DFT results

At the r²SCAN+rVV10 level, a single Na adatom on TiN(111), with a full layer of NH in the places of the next N (remark: an idealized termination) shows a closest N separation at the energetically most favourable adsorption site of 2.31 Å, an elevation above the unadsorbed surface's outermost atom at the energetically lowest site of 0.54 Å, a QTAIM (Bader) charge at the minimum-energy site of 0.86 e and an absolute Hirshfeld spin moment of the adatom at its most stable site of 0.00 μB.
At the r²SCAN+rVV10 level, a single Os adatom on clean GaN(10-10) (remark: the adatom is only metastable, as it can enter the surface; the adatom is metastable, as it's lower once it enters or rearranges the surface; functionals disagree on its spin) shows a closest N separation at the energetically most favourable adsorption site of 1.91 Å, an elevation above the unadsorbed surface's outermost atom at the energetically lowest site of 1.57 Å, a QTAIM (Bader) charge at the minimum-energy site of 0.12 e and an absolute Hirshfeld spin moment of the adatom at its most stable site of 1.96 μB.
According to r²SCAN+rVV10, a single Ni adatom on monolayer h-BN under 3% of biaxial tension has a minimum adatom–N distance at the TS of the lowest-barrier hop of 2.06 Å, an adatom z coordinate at the saddle point of the easiest hop, with the clean surface's topmost atom at z = 0 of 1.52 Å, a Bader charge at the transition state for the most favourable hop of 0.25 e and an abs(ms) of the adatom from Hirshfeld partitioning, saddle point of the lowest-barrier hop of 0.03 μB.